DFT results

Q: What does rev-vdW-DF2 give for Al₄NiCo₅Ti₂ [I4/mmm]?
A: The density of states within about 0.4 eV of the Fermi energy is 0.695 states/eV per atom.

Q: What does LDA give for TiMo15 [Pm-3m] (remark: doubtful)?
A: The density of states within about 0.4 eV of the Fermi energy is 0.554 states/eV per atom.

Task: estimate the TPSS result for CoRuSi₄ [R3̄m].
Answer: density of states within about 0.4 eV of the Fermi energy 0.397 states/eV per atom

Q: What does r2SCAN give for AlFe₃Ge₂ [P6/mmm] (FM spin arrangement)?
A: The density of states within about 0.4 eV of the Fermi energy is 0.441 states/eV per atom, the spin polarization near EF is -20.84 % and the maximum spin magnetic moment on a single atom is 2.189 μ_B.

Q: What does LDA give for Pd₈Cr [I4/mmm] (FM spin arrangement)?
A: The density of states within about 0.4 eV of the Fermi energy is 1.380 states/eV per atom, the spin polarization near EF is 34.03 % and the maximum spin magnetic moment on a single atom is 2.453 μ_B.

Q: What does PBEsol give for Ni₂NpGe₂ [P4/mmm] (+1.5% axial strain along [001] at fixed cross-section)?
A: The density of states within about 0.4 eV of the Fermi energy is 1.819 states/eV per atom and the maximum spin magnetic moment on a single atom is 3.608 μ_B.

Task: estimate the r2SCAN+rVV10 result for Pb₂W₂S₅Se₃ [P3m1].
Answer: density of states within about 0.4 eV of the Fermi energy 0.404 states/eV per atom

Q: What does r2SCAN give for Li₆Ta₇ [R3̄m] (with the lattice vectors of Ta₇Cu₆)?
A: The density of states within about 0.4 eV of the Fermi energy is 0.778 states/eV per atom.

Task: estimate the PBEsol result for Bi2O2Te [I4/mmm].
Answer: density of states within about 0.4 eV of the Fermi energy 0.074 states/eV per atom

Task: estimate the vdW-DF result for NbTeSe [P3̄m1].
Answer: density of states within about 0.4 eV of the Fermi energy 0.614 states/eV per atom

Task: estimate the r2SCAN result for TaAlSi [P21/m] (+1.5% biaxial strain in the (010) plane).
Answer: density of states within about 0.4 eV of the Fermi energy 0.345 states/eV per atom, ΔE vs. the undeformed cell 4.538 meV per atom and direction-averaged in-plane stress σip (positive for tension) 3.242 GPa

Task: estimate the r2SCAN result for Cu2CdSnSe4 [Aem2].
Answer: density of states within about 0.4 eV of the Fermi energy 0.273 states/eV per atom and total energy with respect to the I4̄-ordered phase 64.75 meV per atom

Task: estimate the GFN1-xTB (tight binding) result for SnGe₁₀C₃ [Imm2].
Answer: density of states within about 0.4 eV of the Fermi energy 0.208 states/eV per atom

Q: What does rSCAN give for HfCoSi [Pnma] (+2% biaxial strain in the (010) plane)?
A: The density of states within about 0.4 eV of the Fermi energy is 0.650 states/eV per atom.

Q: What does PBEsol give for Fe₁₃Ge₃ [Pm3̄m] (-0.75% [110] uniaxial strain)?
A: The density of states within about 0.4 eV of the Fermi energy is 0.977 states/eV per atom, the spin polarization near EF is -0.39 %, the maximum spin magnetic moment on a single atom is 2.480 μ_B, the ΔE vs. the undeformed cell is 0.398 meV per atom and the applied uniaxial stress (σ > 0 for tension) is -1.543 GPa.

Q: What does MS1 give for C₄N₅Se₃ [P1̄] (remark: doubtful: the average over energy may be far from the value at the Fermi level itself, and can even change the other way)?
A: The density of states within about 0.4 eV of the Fermi energy is 0.186 states/eV per atom.